According to DFT-PBEsol, Mn3Hg2O8 [C2/m, No. 12] has a ⟨dNN⟩ (Hg site, 5-fold coordination) of 2.326 angstrom.

According to DFT-PBEsol, ZrHg2CaS4 [Pc, No. 7] has a ⟨dNN⟩ (Hg site, 5-fold coordination) of 2.826 angstrom.